{"compound": "monoclinic HfO2", "system": "Mg dopant on a Hf site, charge -1, spin 1/2, about C1 symmetry, nucleus: Hf with 7 O at 2.04 to 2.23 Å, 2.23 Å from the atom with the most spin", "method": "r2SCAN on HSE06 geometries", "remark": "this charge is never the stable one; the isotropic part lacks core polarization", "A_iso(¹⁷⁷Hf) [MHz]": -16.0, "¹⁷⁷Hf anisotropic hyperfine parameter b (A∥ = a + 2b) [MHz]": -0.67}